Within LAK on r2SCAN geometries, an O atom (bonded to 2 Ga and 1 Zn; 3.71 Å from the defect) at interstitial H (charge +1; as a hydroxyl; nearest metals In at 2.5 Å, Zn at 2.6 Å, In at 2.6 Å, Zn at 2.7 Å and Ga at 2.9 Å) in low-density non-crystalline InGaZnO4 (mass density 5.53 g/cm³) (remark: such values missed their lab check; a learned potential made the glass; includes a lasting rearrangement of the glass) is found to have a ¹⁷O quadrupole coupling C_Q (eQV_zz/h) of 4.63 MHz. An O atom (bonded to 1 In and 2 Ga; 2.99 Å from the defect) at an O vacancy (charge 0; the missing O was bonded to 2 In and 1 Ga; nearest metals Ga at 1.6 Å, In at 2.0 Å, In at 2.6 Å, In at 2.9 Å and In at 3.7 Å) in amorphous In-Ga oxide (In:Ga = 3:1) was studied in r2SCAN meta-GGA (remark: such values missed their lab check; a learned potential made the glass), where its ¹⁷O quadrupole coupling C_Q (eQV_zz/h) equals 4.77 MHz and its electric field gradient asymmetry parameter equals 0.64. Within LAK on r2SCAN geometries, an O atom (bonded to 3 Ga; 3.00 Å from the defect) at interstitial H (charge +1; as a hydroxyl; nearest metals Ga at 2.3 Å, Ga at 2.4 Å, Ga at 2.4 Å, Ga at 2.8 Å and Ga at 3.0 Å) in amorphous Ga2O3 (remark: such values missed their lab check; a learned potential made the glass) is found to have a ¹⁷O quadrupole coupling C_Q (eQV_zz/h) of 4.95 MHz. Within r2SCAN meta-GGA, an O atom (bonded to 1 In and 3 Zn; to 1 In and 2 Zn without the defect; 3.38 Å from the defect) at an O vacancy (charge 0; the missing O was bonded to 1 In and 3 Zn; nearest metals Zn at 1.8 Å, Zn at 1.8 Å, Zn at 1.8 Å, In at 2.2 Å and Zn at 3.1 Å) in amorphous In-Zn oxide (In:Zn = 1:3) (remark: such values missed their lab check; a learned potential made the glass; includes a lasting rearrangement of the glass) is found to have a ¹⁷O quadrupole coupling C_Q (eQV_zz/h) of 1.73 MHz and an electric field gradient asymmetry parameter of 0.31. Within HSE06 on r2SCAN geometries, an O atom (bonded to 2 In and 1 Ga; 3.73 Å from the defect) at interstitial H (charge -1; as a hydroxyl; nearest metals Ga at 2.4 Å, In at 2.4 Å, Ga at 2.4 Å, In at 2.7 Å and Ga at 2.7 Å) in amorphous In-Ga mixed oxide with a molar In-to-Ga ratio of 2:1 (remark: such values missed their lab check; a learned potential made the glass; the structure isn't a minimum in HSE06; metals trap two of the electrons, and in HSE06 such forms are almost never as stable as charge +1) is found to have a ¹⁷O quadrupole coupling C_Q (eQV_zz/h) of 6.01 MHz. Within LAK on r2SCAN geometries, an O atom (bonded to 3 In and 1 Zn; 2.79 Å from the defect) at interstitial H (charge -1; as H on metal; nearest metals In at 1.9 Å, In at 1.9 Å, In at 2.4 Å, Zn at 2.7 Å and In at 3.0 Å) in non-crystalline In–Ga–Zn oxide with [In]:[Ga]:[Zn] = 10:1:1 (remark: such values missed their lab check; a learned potential made the glass; usually not the lowest form at this charge) is found to have a ¹⁷O quadrupole coupling C_Q (eQV_zz/h) of 1.53 MHz. Within HSE06 on r2SCAN geometries, an O atom (bonded to 1 In, 1 Ga and 2 Zn; to 1 In, 1 Ga and 1 Zn without the defect; 2.87 Å from the defect) at an O vacancy holding two H (charge 0; as two H on metals; the missing O was bonded to 2 In, 1 Ga and 1 Zn; nearest metals In at 1.6 Å, Ga at 1.8 Å, Zn at 2.7 Å, In at 3.3 Å and Ga at 3.8 Å) in non-crystalline In–Ga–Zn oxide with [In]:[Ga]:[Zn] = 1:3:2 (remark: such values missed their lab check; a learned potential made the glass; the structure isn't a minimum in HSE06; includes a lasting rearrangement of the glass) is found to have a ¹⁷O quadrupole coupling C_Q (eQV_zz/h) of 3.75 MHz. Within r2SCAN meta-GGA, an O atom (bonded to 3 In; 3.99 Å from the defect) at interstitial H (charge -1; as a hydroxyl; nearest metals Ga at 2.4 Å, Zn at 2.5 Å, In at 2.6 Å, Zn at 2.7 Å and Ga at 3.1 Å) in amorphous In-Ga-Zn oxide (In:Ga:Zn = 2:1:1) (remark: such values missed their lab check; a learned potential made the glass; metals trap two of the electrons, and in HSE06 such forms are almost never as stable as charge +1; includes a lasting rearrangement of the glass; the sign means little, as η is near 1) is found to have a ¹⁷O quadrupole coupling C_Q (eQV_zz/h) of 5.12 MHz and an electric field gradient asymmetry parameter of 0.93. Within HSE06 on r2SCAN geometries, an O atom (bonded to 4 In; to 3 In without the defect; 2.59 Å from the defect) at interstitial H (charge -1; as H on metal; nearest metals In at 1.8 Å, In at 2.0 Å, Ga at 2.8 Å, In at 3.1 Å and Zn at 3.2 Å) in non-crystalline In–Ga–Zn oxide with [In]:[Ga]:[Zn] = 2:2:1 (remark: such values missed their lab check; a learned potential made the glass; usually not the lowest form at this charge) is found to have a ¹⁷O quadrupole coupling C_Q (eQV_zz/h) of 2.26 MHz. Within r2SCAN meta-GGA, an O atom (bonded to 1 In, 1 Ga and 1 Zn; 3.91 Å from the defect) at an O vacancy (charge 0; the missing O was bonded to 1 In, 1 Ga and 1 Zn; nearest metals Ga at 1.4 Å, In at 1.8 Å, Zn at 2.4 Å, Zn at 3.2 Å and Zn at 3.3 Å) in non-crystalline In–Ga–Zn oxide with [In]:[Ga]:[Zn] = 1:1:2 (remark: such values missed their lab check; a learned potential made the glass) is found to have a ¹⁷O quadrupole coupling C_Q (eQV_zz/h) of 5.38 MHz and an electric field gradient asymmetry parameter of 0.61. Within LAK on r2SCAN geometries, an O atom (bonded to 4 In; 3.23 Å from the defect) at interstitial H (charge -1; as H on metal; nearest metals In at 1.7 Å, In at 2.0 Å, In at 3.0 Å, In at 3.1 Å and In at 3.1 Å) in non-crystalline In2O3 (remark: such values missed their lab check; a learned potential made the glass; usually not the lowest form at this charge; includes a lasting rearrangement of the glass) is found to have a ¹⁷O quadrupole coupling C_Q (eQV_zz/h) of 1.74 MHz. Within r2SCAN meta-GGA, an O atom (bonded to 1 In and 2 Ga; 3.29 Å from the defect) at interstitial H (charge -1; as H on metal; nearest metals Ga at 1.5 Å, In at 3.0 Å, In at 3.0 Å, Ga at 3.1 Å and Ga at 3.2 Å) in amorphous In-Ga mixed oxide with a molar In-to-Ga ratio of 1:2 (remark: such values missed their lab check; a learned potential made the glass; usually not the lowest form at this charge) is found to have a ¹⁷O quadrupole coupling C_Q (eQV_zz/h) of 5.99 MHz and an electric field gradient asymmetry parameter of 0.21. Within HSE06 on r2SCAN geometries, an O atom (bonded to 2 In and 1 Ga; 3.94 Å from the defect) at interstitial H (charge -1; as H on metal; nearest metals Zn at 1.7 Å, Ga at 1.7 Å, Zn at 2.8 Å, Zn at 2.9 Å and Ga at 3.1 Å) in amorphous In-Ga-Zn oxide (In:Ga:Zn = 5:1:3) (remark: such values missed their lab check; a learned potential made the glass; usually not the lowest form at this charge; includes a lasting rearrangement of the glass) is found to have a ¹⁷O quadrupole coupling C_Q (eQV_zz/h) of 6.16 MHz. Within r2SCAN meta-GGA, an O atom (bonded to 2 In and 1 Zn; to 3 In and 1 Zn without the defect; 3.61 Å from the defect) at interstitial H (charge +1; as a hydroxyl; nearest metals In at 2.6 Å, In at 2.7 Å, Zn at 2.9 Å, In at 2.9 Å and In at 3.1 Å) in non-crystalline In–Ga–Zn oxide with [In]:[Ga]:[Zn] = 3:1:1 (remark: such values missed their lab check; a learned potential made the glass) is found to have a ¹⁷O quadrupole coupling C_Q (eQV_zz/h) of 2.71 MHz and an electric field gradient asymmetry parameter of 0.39. An O atom (bonded to 1 In and 2 Ga at 1.82 to 2.06 Å) in non-crystalline In–Ga–Zn oxide with [In]:[Ga]:[Zn] = 1:4:1 (melt-quench model no. 2, without defects) was studied in r2SCAN with semicore states (remark: such values missed their lab check; a learned potential made the glass; the sign means little, as η is near 1), where its ¹⁷O quadrupole coupling C_Q (eQV_zz/h) equals 4.67 MHz. Within LAK on r2SCAN geometries, an O atom (bonded to 3 Ga; 3.19 Å from the defect) at interstitial H (charge -1; as H on metal; nearest metals Ga at 1.6 Å, Zn at 1.9 Å, Ga at 2.5 Å, Zn at 3.2 Å and Zn at 3.5 Å) in amorphous In-Ga-Zn oxide (In:Ga:Zn = 1:3:6) (remark: such values missed their lab check; a learned potential made the glass; usually not the lowest form at this charge) is found to have a ¹⁷O quadrupole coupling C_Q (eQV_zz/h) of 4.95 MHz.